We ran PBE+D3(BJ) on CuPt-ordered GaP0.5As0.5(11-20) (space group #160) (3.9 Å slab) and found that its surface formation energy is 0.73 J/m^2. We ran PET-OMat-S (machine-learned potential) on hexagonal Y2ScAlO6(11-20) (space group #187) (3.5 Å slab) and found that its surface formation energy is 0.90 J/m^2. When monoclinic Co2CuAl(001) (space group #15) (6.2 Å slab) is calculated with DFT (PBEsol), the surface formation energy is 1.80 J/m^2. We ran DFT (r2SCAN) on hexagonal W2MoN3(10-10) (space group #189) (17.2 Å slab) (remark: doubtful: it includes the strain energy of another functional's geometry) and found that its surface formation energy is 2.16 J/m^2. When tetragonal Ga2AlSbAs2(100) (space group #119) (8.2 Å slab) is calculated with r²SCAN+D3(BJ) (remark: doubtful: it includes the strain energy of another functional's geometry), the surface formation energy is 0.81 J/m^2. We ran WC on trigonal ordered Mg0.5Hg0.5Se(11-20) (space group #156) (6.4 Å slab) and found that its surface formation energy is 0.36 J/m^2. We ran DFT (PBEsol) on monoclinic PtCu2Al2(001) (space group #12) (8.9 Å slab) (remark: doubtful: it includes the strain energy of another functional's geometry) and found that its surface formation energy is 1.65 J/m^2. When the (11-20) surface of TaNbN2 (space group P-6m2) (5.9 Å film) is calculated with DFT (PBEsol), the surface formation energy is 3.28 J/m^2.